| Crystal | Symmetry | Case | Functional | Remark | Result |
|---|---|---|---|---|---|
| gaseous TeO2Cl | - | name: chlorodioxotellurium | binary-encounter-Bethe (BEB) theory on Hartree-Fock orbitals with an ωB97M-V threshold | not checked against measurements | electron collisional ionisation rate coefficient in a Maxwellian plasma with kT_e = 2 eV 1.2e-16 m³/s; electron collisional ionisation rate coefficient in a Maxwellian plasma with kT_e = 3 eV 1.2e-15 m³/s; electron collisional ionisation rate coefficient in a Maxwellian plasma with kT_e = 5 eV 9.3e-15 m³/s; electron collisional ionisation rate coefficient in a Maxwellian plasma with kT_e = 10 eV 5.5e-14 m³/s |
| AlH₃* on Al-terminated θ-CuAl₂(001) | - | - | r2SCAN+rVV10//rev-vdW-DF2 | the same calculation in rev-vdW-DF2 missed its lab check | chemisorption or physisorption energy (negative if bound) -2.23 eV; formation energy with respect to solid Al and gas-phase H₂ -0.68 eV |
| product complex of the gas-phase ligand exchange Nb(N(CH3)2)5 + AlH3 → NbH(N(CH3)2)4 + AlH2(N(CH3)2) | - | singlet | ωB97X-D3(BJ) | - | d(Nb–N) for the bond broken by the reaction 2.39 angstrom; Mayer bond order of the Nb–N bond broken in the reaction 0.36; d(Al–H) for the bond broken by the reaction 2.31 angstrom; Mayer bond order of the Al–H bond broken in the reaction 0.07; niobium–hydrogen distance for the bond that the reaction forms 1.75 angstrom; niobium-hydrogen bond order from Mayer analysis for the bond that the reaction forms 0.82 |
| substitutional silicon at the Hf site in the 180° polarization domain wall lying on (100) in Pca2_1 HfO₂ | - | with the tetragonal pattern kept and the polar layers in register, charge 0, defect at (0.5, 0, 0.5) of the non-polar parent's cell, one defect per 51 Å² of wall | HSE06 on r2SCAN+rVV10 geometries | not checked against measurements; the wall slides freely from some places; the fixed cell favours places midway through a step | domain-wall binding energy of the defect (positive = bound) 1.208 eV |
| the Σ51 (117)[1-10] symmetric tilt grain boundary in fcc Au | - | - | LAK + Landauer transport | the same calculation in r2SCAN missed its lab check | ASR (area-specific resistance) 0.154 fΩ m²; mean reflection coefficient for electrons 11.9 %; areal Landauer conductance 0.7725 ×10¹⁵ S/m² |
| 2H-WSe2 | P63/mmc | P on Se's site next to interstitial H, 2H polytype, at the measured lattice, charge 0, C3v symmetry | hybrid DFT (HSE06) | - | length of the defect's P-H bond 1.406 angstrom |
| the reaction Al(iPr-amd)* → Al* + iPr-amd* on Cu(111) | - | iPr-amd: N,N'-diisopropylacetamidinate | harmonic transition-state theory on rev-vdW-DF2 | this method missed its lab check on barriers | log₁₀ of the forward rate constant k_f (s⁻¹) at 200 °C -9.0; log₁₀ of the forward rate constant k_f (s⁻¹) at 300 °C -5.5; log₁₀ of the forward rate constant k_f (s⁻¹) at 400 °C -3.1; log10 of the backward rate constant in site⁻¹ s⁻¹ at 300 °C and unit coverages 11.1 |
| tetragonal PbTiO₃(001) thin film (space group P4mm) with platinum (001) top and bottom electrodes shorted together | - | 17 cation planes thick, ending in TiO2, fcc Pt strained to fit the film, abrupt single-domain model, with Zr in place of all the outermost cations at its top interface, polarized toward the top interface | HSE06 band edges on the r2SCAN+rVV10 line-up | this method missed its lab check; a band edge is near the Fermi level in r2SCAN+rVV10, so carriers may spill into the film | electron Schottky barrier height with polarization pointing away from the interface 1.55 eV; n-type SBH (polarization into the interface) 2.29 eV; p-type Schottky barrier with polarisation pointing away from the interface 1.42 eV; hole Schottky barrier height with polarization pointing toward the interface 0.68 eV |